DFT results

compound; space group; theory; formation energy [eV/atom]
orthorhombic Zr₂TiNi₄Ge₄; Immm; r2SCAN meta-GGA; -0.70